Simulation summary

TiTaCN (space group P4/mmm) was studied in r2SCAN meta-GGA, where its lattice constant a equals 3.082 Å and its lattice constant c equals 4.377 Å. Fe substituting for Co in CoNiAl2 (space group Fm-3m) (1 in 8) was studied in DFT (PBE), where its lattice constant a equals 5.759 Å, its mean distance from the doped site to its 8 nearest neighbours equals 2.490 Å and its change in volume per atom equals 0.051 %.